Calculated properties

With PBE0-D3(BJ)//ωB97X-D3(BJ), we obtain for gaseous GaMe2(SiMe3) (name: dimethyl(trimethylsilyl)gallium) (remark: not checked against measurements) a vertical ionization energy of 8.07 eV, a first adiabatic ionization energy of 7.25 eV, an EA_ad of 0.21 eV and a vertical electron detachment energy of the anion of 0.88 eV. With r2SCAN-D4//ωB97X-D3(BJ), we obtain for gaseous Mo(CO)(PH3) (name: carbonyl(phosphine)molybdenum) (remark: not checked against measurements; a ground state's spin is unsure; the neutral has a lower form) a vertical ionization energy of 6.64 eV, a first adiabatic ionization energy of 6.07 eV, a vertical electron affinity EA_v of 0.76 eV and an adiabatic electron affinity including structural rearrangement of the anion of 2.31 eV. With B2GP-PLYP-D3(BJ)//ωB97X-D3(BJ), we obtain for gaseous AuCl(NH3) (name: amminechlorogold) (remark: not checked against measurements) a vertical ionization energy of 9.18 eV, a first adiabatic ionization energy of 9.11 eV, a vertical electron affinity EA_v of 0.37 eV, an adiabatic electron affinity for forming the anion as weakly bound fragments of 0.37 eV and a VDE of the anion (dissociated into weakly bound fragments) of 2.62 eV. With ωB97M-V//ωB97X-D3(BJ), we obtain for gaseous BH2(OtBu) (name: (tert-butoxy)borane) (remark: not checked against measurements) a vertical ionization energy of 10.48 eV and a first adiabatic ionization energy of 9.73 eV.